Calculated properties

compound, symmetry, case, method, result
C3NNb2Ti2, R-3m, -, SevenNet-0 (machine-learned potential), bulk modulus 283 GPa
As4Ga7N3, R3, "neutral gallium vacancy (V_Ga) (site 1 of 3), 42-atom cell, from the pure elements", MACE-MPA-0+D3(BJ) (machine-learned potential), formation energy 1.7 eV
S8Se2Sn4Ti, C2/m, -, HSE06+D3(BJ), calculated smallest direct gap 1.492 eV
digallium pentatelluride (Ga2Te5), I4/m, "tin on the tellurium site (Sn_Te) (4-fold site), 1 in 20", MACE-MPA-0 (machine-learned potential), substitution energy -0.3 eV
SrCo2Ga2, P4/nmm, "(100) surface, 4.2 Å film", HISS, density of states within about 0.2 eV of the Fermi level 0.196 states/eV per atom; spin polarisation near the Fermi level 12.72 %; largest spin moment on one atom 1.961 μB
BeS4Zn3, P-43m, "gallium on the zinc site (Ga_Zn), 1 in 12", GW (G₀W₀@HSE06), calculated widest gap near the Fermi level 2.617 eV; calculated gap between filled and empty levels 0.987 eV
(010) Cd2PbSe3 surface, C2/c, 6.2 Å film, TM, calculated smallest direct gap 0.539 eV
CNTa4, C2/m, -, PBEsol, density of states within about 0.4 eV of the Fermi level 0.365 states/eV per atom